First-principles data

Si3N4 on polar GaN surfaces, N atom (bonded to 3 Si at 1.72 to 1.79 Å; 4.8 Å from the defect's centre; 5.3 Å into the amorphous Si3N4 from the interface at the N face (000-1) of GaN) at an N vacancy (charge +1; 5.1 Å into the amorphous Si3N4 from the interface at the Ga face (0001) of GaN) in a stack; r²SCAN ΔSCF on HSE06 geometries (remark: atoms' shifts narrowly missed their lab check; one small model of the interface; includes a wider rearrangement of the stack; atoms move off their sites; a lower structure may be missing; includes this model's interface dipole); ΔE_B(N 1s) with respect to the mean E_B inside the GaN without the defect: 0.25 eV
zinc-blende gallium phosphide (F-43m), N(P)–Zn(Ga), charge -1, atom: N with 3 Ga at 2.01 Å and 1 Zn at 2.13 Å, part of the defect; HSE06 ΔSCF on r²SCAN geometries (remark: such values missed their lab check; one k-point can split like atoms by about 0.3 eV); ΔE_B(N 1s) relative to N_P (q = 0): -0.67 eV
adsorbate-free Ir(111), N atom (bonded to 2 C and Al) of intact adsorbed Al(NMe2)3, adsorbed at an areal density of 0.98/nm²; RPBE ΔSCF on r²SCAN+rVV10 geometries (remark: not checked against measurements); core-level N 1s binding-energy shift (relative to N bonded to 2 C and Al in gaseous Al(NMe2)3, after adding the adsorbate-free surface's work function): -0.91 eV
hydroxylated wurtzite ZnO(10-10), with 3.0 terminal OH, 3.0 bridging OH and 3.0 H2O per nm², N atom (in C6H18N3Sn; bonded to 2 C and Sn; one of 2 alike) of the adsorbed product of the step O-H* + Sn(NMe2)4 → O-Sn(NMe2)3* + HNMe2, coverage 0.75 per nm²; r²SCAN ΔSCF on r²SCAN+rVV10 geometries (remark: not checked against measurements; the product may have lower forms); XPS chemical shift of N 1s relative to nitrogen bonded to 2 C and Sn in gaseous tetrakis(dimethylamino)tin: -1.12 eV; initial-state shift ΔE_init(N 1s) relative to N bonded to 2 C and Sn in a free Sn(NMe2)4 molecule: -0.34 eV; final-state (screening) part of the N 1s shift relative to N bonded to 2 C and Sn in gaseous Sn(NMe2)4: -0.78 eV
Cl:Si0.5Ge0.5(100)-(2×1) with both atoms of every dimer singly Cl-terminated, N atom (bonded to 2 C, and to Ge of the surface) of intact adsorbed pyridine, adsorbed at an areal density of 0.82/nm²; r²SCAN ΔSCF on r²SCAN+rVV10 geometries (remark: not checked against measurements; one random arrangement of the alloy; a bond of the surface opens; less sure, as electrons probably drifted into a level that the hole pulls down); N 1s binding energy shift referenced to N bonded to 2 C in gaseous C5H5N: 1.68 eV; final-state (screening) part of the N 1s shift (relative to N bonded to 2 C in gaseous pyridine): -2.36 eV
wurtzite gallium nitride, Zn(Ga)–Be(i), charge +1, atom: N with 1 Be at 1.66 Å, 3 Ga at 1.99 to 2.04 Å and 1 Zn at 2.16 Å, 1.7 Å from the defect; r²SCAN ΔSCF (remark: such values missed their lab check); ΔE_B(N 1s) relative to the perfect crystal: 0.69 eV; N 1s BE shift due to initial-state effects, relative to the perfect lattice: 0.71 eV; screening contribution to the N 1s binding-energy shift with respect to the pristine crystal: -0.02 eV
TiN(001)/a-Al2O3/TiN(001) MIM structure, N atom (bonded to 1 H at 1.04 Å and 3 Ti at 2.14 to 2.16 Å; bonded to the added H; 4.2 Å into the electrode from the electrode's other outer plane) at interstitial H (3.6 Å into the electrode from the electrode's outer plane) in a stack; PBEsol ΔSCF on r²SCAN geometries (remark: atoms' shifts narrowly missed their lab check; one small model of the interface; the stack has a lower, rebuilt form); XPS binding-energy shift of N 1s from the same atom's defect-free value: 0.73 eV; N 1s core-level shift in the initial-state approximation, with respect to the same atom in the absence of the defect: 0.44 eV; final-state (screening) contribution to the N 1s binding energy shift relative to the same atom in the defect-free structure: 0.29 eV
adsorbate-free Mo(110), N atom (bonded to H, and to 3 Mo of the surface) of intact adsorbed NH, adsorbed at an areal density of 0.89/nm²; RPBE ΔSCF on r²SCAN+rVV10 geometries (remark: not checked against measurements); shift in N 1s core ionisation energy (binding energy plus adsorbate-free surface work function) relative to nitrogen attached to 3 H in NH3 gas: -3.75 eV
amorphous Al2O3 surface with F at an areal density of 7.2 atoms/nm², N atom (bonded to 2 C and Si, and to Al of the surface; N-C 1.49 Å, N-Si 1.79 Å, N-surface Al 2.22 Å) of intact adsorbed SiMe2(NMe2)2, adsorbed at an areal density of 0.90/nm²; r²SCAN ΔSCF on r²SCAN+rVV10 geometries (remark: not checked against measurements; one small patch, and a learned potential made the glass; the surface is metastable, as it has a lower form); nitrogen 1s core-level shift (CLS) vs. the N atom with 2 C and one Si as nearest neighbours in the free SiMe2(NMe2)2 molecule: 2.62 eV; initial-state term of the nitrogen 1s core-level shift (CLS), taking nitrogen bonded to 2 C and Si in an isolated (CH₃)₂Si[N(CH₃)₂]₂ molecule as zero: 3.49 eV; final-state (FS) component of the N 1s core-electron binding energy shift from N coordinated by 2 C and one Si in gas-phase bis(dimethylamino)dimethylsilane (BDMADMS): -0.87 eV
bare InAs(110) surface, N atom (in H3N2; bonded to 2 H and N, and to In of the surface) of the adsorbed product of the step N2H4 → NHNH2* + H* (N2H4 dissociates at a bond to H), adsorbed at an areal density of 0.64/nm²; PBEsol ΔSCF on r²SCAN+rVV10 geometries (remark: not checked against measurements; the product may have lower forms); N 1s core-electron binding energy shift (ΔCEBE) relative to N bound to 2 H and N in an isolated N2H4 molecule: -1.21 eV
layer of SiO2 on top of Si3N4, N atom (bonded to 3 Si at 1.68 to 1.86 Å; 2.9 Å from the defect's centre; 6.3 Å into the amorphous Si3N4 from the other interface) at an N vacancy (charge -3; 6.2 Å into the amorphous Si3N4 from the interface) in a stack; r²SCAN ΔSCF on HSE06 geometries (remark: atoms' shifts narrowly missed their lab check; one small model of the interface; not converged with the cell's size); N 1s CLS vs. mean BE inside defect-free a-Si3N4: -2.30 eV
β-Si3N4(0001) with 6.0 NH2 and 6.0 NH per nm², N atom (in a molecule with no bond to the surface; bonded to N and C) of intact adsorbed benzotriazole, coverage 0.67 per nm²; HSE06 ΔSCF on r²SCAN+rVV10 geometries (remark: not checked against measurements; less sure, as electrons probably drifted into a level that the hole pulls down); core-level N 1s binding-energy shift (relative to N bonded to N and C in gaseous benzotriazole): -1.68 eV